- orthorhombic intermetallic SrPd6Bi (Cmmm, no. 65): GGA-PBEsol calculated density 11.26 g/cc, average nearest-neighbor distance 2.841 Å, a 5.802 Å, lattice parameter b 17.49 Å, length of lattice vector c 8.152 Å, average Sr-site bond length (12 nearest neighbors) 2.927 Å
- hexagonal intermetallic GdAgIn (P-62m, no. 189): rMS-RPBEl DOS within ~0.2 eV of EF 0.500 states/eV per atom, near-EF spin polarization -12.64 %, largest on-site spin moment 6.908 μB
- monoclinic calcium tin zinc oxide (Ca2SnZnO4) (P2/m, no. 10), at 16 GPa: r²SCAN E_onset (α = 10 μm⁻¹) 1.974 eV, optical reflectivity at a wavelength of 589 nm 25.74 %, index of refraction at 589 nm 2.861, extinction coefficient at 589 nm 0.710, index of refraction at 193 nm 2.350, extinction coefficient at 193 nm 1.298
- tetragonal Ba2FLuO3 (P4/nmm, no. 129): HSE average volume per atom 18.1 Å³/atom
- K2NiF4-type strontium orthostannate (I4/mmm, no. 139): r²SCAN me* 0.36 m0
- orthorhombic niobium cobalt silicide (NbCoSi) (Imma, no. 74): GGA-PBEsol DOS within ~0.2 eV of EF 0.762 states/eV per atom
- rhombohedral cadmium mercury zinc telluride (CdHg3Zn3Te7) (R3m, no. 160), -2.4% biaxial strain in the (0001) plane: GGA-PBEsol average volume per atom 30.7 Å³/atom
- hexagonal ordered NaAgGe0.5Sn0.5 (P-6m2, no. 187): HSE average volume per atom 21.2 Å³/atom
- Zn4HgSeTe4 (P1), +1.6% biaxial strain in the (001) plane: Stillinger-Weber (force field) strain-induced change in total energy 3.588 meV/atom, avg. in-plane stress (+ = tension) 1.266 GPa
- hexagonal AsBiLi6 (P-6m2, no. 187): DFT-LDA elastic constant C33 86.00 GPa, elastic constant C44 17.89 GPa, νH 0.185, longitudinal sound velocity vl (polycrystalline) 4.196 km s⁻¹, S-wave velocity of the polycrystalline material 2.608 km s⁻¹, θD from elastic constants 329.4 K
- Ti4MoRu3 (P4/mmm): DFT-LDA DOS within ~0.2 eV of EF 0.635 states/eV per atom
- tetragonal strontium molybdenum oxide (Sr2MoO5) (I4mm, no. 107): MACE-MPA-0+D3(BJ) (machine-learned potential) (remark: without LO-TO splitting) highest Γ-point phonon frequency 915 cm-1
- tetragonal BrCN (I4mm, no. 107), at 4 GPa: HSE06+D3 calculated lowest direct band-gap energy E_dir 5.370 eV
- tetragonal intermetallic SrAg2Pb2 (P4/nmm, no. 129): OFR2 (remark: doubtful) DOS within ~0.2 eV of EF 0.506 states/eV per atom
- monoclinic Ag2CdGeSe3Te (Cm, no. 8), -0.5% uniaxial strain along [100]: r²SCAN calculated E_gap 0.15 eV
- orthorhombic AsSc4Te3 (Cmmm, no. 65): GGA-PBEsol calculated E_gap 0.00 eV